Crystal; Symmetry; Case; Functional; Remark; Result
β-Si3N4; -; carbon interstitial (C_i), net spin moment: 1 μB for charge +1, 2 μB for charge 0, metastable defect configuration for charge 0; HSE06; such values missed their lab check; "relaxation energy (charge +1, from the geometry of charge 0) 1.44 eV; Huang Rhys factor (charge +1, from the geometry of charge 0) 17; effective phonon energy (charge +1, along the +1/0 configuration coordinate) 81 meV; effective phonon energy (charge 0, along the +1/0 configuration coordinate) 46 meV; emission width at 0 K (hole capture at charge 0) 0.44 eV"
diamond cubic Si; Fd-3m; niobium interstitial (Nb_i), N↑ − N↓ equivalent to 3 μB at q = +2 and 2 μB at q = +1; HISS; such values missed their lab check; "relaxation energy (charge +2, from the geometry of charge +1) 0.09 eV; Huang Rhys factor (charge +2, from the geometry of charge +1) 3.1; effective phonon energy (charge +2, along the +2/+1 configuration coordinate) 29 meV; relaxation energy (charge +1, from the geometry of charge +2) 0.09 eV; Huang Rhys factor (charge +1, from the geometry of charge +2) 2.9; effective phonon energy (charge +1, along the +2/+1 configuration coordinate) 31 meV"
monoclinic HfO2; -; chromium on the hafnium site (Cr_Hf), N↑ − N↓ equivalent to 2 μB at q = 0 and 3 μB at q = -1; DD-r2SCAN; such values missed their lab check; "relaxation energy (charge 0, from the geometry of charge -1) 1.08 eV; Huang Rhys factor (charge 0, from the geometry of charge -1) 22; effective phonon energy (charge 0, along the 0/-1 configuration coordinate) 42 meV; relaxation energy (charge -1, from the geometry of charge 0) 1.29 eV; Huang Rhys factor (charge -1, from the geometry of charge 0) 28; effective phonon energy (charge -1, along the 0/-1 configuration coordinate) 41 meV"
4H-SiC; -; sulfur on the silicon site (S_Si), at a cubic (k) Si lattice site, total spin moment 0 μB in the +2 charge state and 1 μB in the +1 charge state; HSE06; "the same atoms are lower as another defect; such values missed their lab check"; "relaxation energy (charge +2, from the geometry of charge +1) 1.29 eV; Huang Rhys factor (charge +2, from the geometry of charge +1) 17; effective phonon energy (charge +2, along the +2/+1 configuration coordinate) 73 meV; effective phonon energy (charge +1, along the +2/+1 configuration coordinate) 46 meV; emission width at 0 K (hole capture at charge +1) 0.51 eV"
alpha-quartz SiO2; P3221; native oxygen interstitial (O_i), net spin moment: 1 μB for charge +1, 0 μB for charge 0, metastable defect configuration for charge +1; DD-r2SCAN; such values missed their lab check; "relaxation energy (charge +1, from the geometry of charge 0) 1.90 eV; Huang Rhys factor (charge +1, from the geometry of charge 0) 44; effective phonon energy (charge +1, along the +1/0 configuration coordinate) 38 meV; relaxation energy (charge 0, from the geometry of charge +1) 2.08 eV; Huang Rhys factor (charge 0, from the geometry of charge +1) 45; effective phonon energy (charge 0, along the +1/0 configuration coordinate) 42 meV"